Simulation summary

pyridine adsorbed on a free monolayer of WSe2, 0.66 intact molecules per nm² by RPBE-D3//r2SCAN+rVV10 (remark: not checked against measurements) => adsorption energy E_ads (negative = exothermic) -0.53 eV
HfZrO4 (Pc), F on O's site next to interstitial H, an ordered alloy, in its lowest form at each charge by DFT-r2SCAN (remark: not checked against measurements) => (0/−2) transition level above the valence band 4.26 eV, pressure dependence of the (0/-2) level above EV, d(ET − EV)/dP 14 meV/GPa, pressure coefficient of the (0/-2) transition level relative to the conduction band, as depth below the CBM -1 meV/GPa
bare Cu(111) substrate, ordered monolayer of the thiol C2H6S (R-SH → RS* + ½ H2, R = ethyl), surface density 3.64 molecules per nm², 1 in each cell by rev-vdW-DF2 (remark: not checked against measurements) => Φ_bare 5.07 eV
Si–O hydrolysis (cluster: Si(OSiH3)3-OH, model for: SiO2, reagent and solvent: water), pure water, 3 explicit water molecules added, via the associative pathway by LC-ωPBE-D3(BJ)/SMD//B3LYP-D4 (remark: this method missed its lab check) => Gibbs energy change ΔG for forming the prereaction complex from the separated reactants at 25 °C 15.4 kJ mol⁻¹, G_rel of the 1st intermediate (adduct, T = 25 °C, referenced to separated reactants) 58.4 kJ mol⁻¹, ΔG of the second intermediate vs. separated reactants (adduct, 25 °C) 81.0 kJ mol⁻¹, free energy of adduct intermediate IM3 with respect to the isolated reactants at 25 °C 58.5 kJ mol⁻¹, free energy of the product complex with respect to the isolated reactants at 25 °C 17.0 kJ mol⁻¹